Task: estimate the CCSD(T)//ωB97X-D3(BJ) result for the unimolecular decomposition of SnBrI3(g) to SnI3(g) and Br(g) (remark: not checked against measurements).
Answer: bond dissociation energy D_0 2.87 eV

Q: What does RPBE on rescaled r2SCAN geometries give for C trapped at a vacancy of Si in RuSi (Pm-3m) (C next to 1 Si and 4 Ru, including the vacancy's formation, C taken from diamond, removed Si referred to the pure element) (remark: not checked against measurements)?
A: The solution energy E_sol excluding zero-point energy is 2.84 eV.